Simulation summary

Formula, Symmetry, Method, Calculated band gap [eV]
LaMo3O12Pb2, No. 2, r²SCAN+U, 1.16
CrCuFKO4, No. 33, HSE06, 3.02
LiSi7B6, Cmce, r2SCAN, 0.27
Al7Sb9, No. 216, HSE06, 0.00